## triclinic ordered Ga<sub>2</sub>Se<sub>0.5</sub>S<sub>2.5</sub> (P1, triclinic)
a fit to the RPA's screening (on r2SCAN's bands) results
inverse range of the screening: 1.25 Å⁻¹

## orthorhombic CsU<sub>2</sub>O<sub>6</sub>Cl (Cmmm, orthorhombic)
r²SCAN results
volume: 22.3 Å³ per atom